Computed values

With r²SCAN, we obtain for Hf2PbCaO6 [Imm2, No. 44] (+2% biaxial strain parallel to (100)) a lowest zone-centre optic mode frequency (negative when imaginary) of -39.04 cm⁻¹, an average ε_∞ of 4.921 and a direction-averaged n(0) of 2.218. Calculations on GaSiO3 [P-31m, No. 162] ([0001], [11-20] shear strain component = +1.5%) with r²SCAN yield a lowest zone-centre optic mode frequency (negative when imaginary) of 189.5 cm⁻¹, an average ε_∞ of 3.304 and a direction-averaged n(0) of 1.818.